DFT results

According to PET-OMat-S (machine-learned potential), Co5Pd2Ni5 (C2/m) ((010) plane strained biaxially by -1%) has a mean atomic volume of 12 A^3/atom.

According to HISS, HfZr2VN4 (C2) (spins ferromagnetic) has a mean atomic volume of 11 A^3/atom.

At the DFT-HSE06 level, YAuSnS3 (Cmcm) ((001) plane strained biaxially by +0.75%) shows a theoretical energy gap of 1.5 eV.

At the rVV10 level, RuOCl2 (Immm) shows a mean atomic volume of 19 A^3/atom.

At the r²SCAN+rVV10 level, PbB2F8 (P-3m1) shows a mean atomic volume of 13 A^3/atom.

At the DFT-HSE06 level, TaVMo (Imma) ([010], [001] shear strain component = +2.4%) shows a mean density of states in a window of roughly ±0.2 eV centred on E_F of 0.361 states/eV per atom, an elastic strain energy of 2.535 meV/atom and a τ_shear of 2.152 GPa.

According to SevenNet-l3i5 (machine-learned potential), IrPtNi2Si5 (Imm2) (remark: without LO-TO splitting) has an ω_max(Γ) of 403 cm⁻¹.

According to DFT-r2SCAN, cubic ZrO2 (Fm-3m) has a shear modulus (VRH average) of 116.2 GPa, a modulus of elasticity (Hill average) of 302.9 GPa, a polycrystalline Poisson's ratio ν (Hill average) of 0.304, a longitudinal sound velocity v_l (polycrystalline) of 8.156 km/s, an aggregate shear-wave velocity V_S of 4.329 km/s and a Debye temperature Θ_D from the average sound velocity of 647.5 K. In experiments on it, the Young's modulus is 200 GPa (cubic, ceramic, 293 K) and the Poisson's ratio is 0.31 (cubic, 298 K). In experiments on ZrO2 (baddeleyite, P21/c), the shear modulus is 97 GPa. In experiments on ZrO2 (phase not stated), the longitudinal speed of sound is 7020 m/s (ceramic, sample density 5.70 g/cm3) and the transverse speed of sound is 3660 m/s (ceramic, sample density 5.70 g/cm3).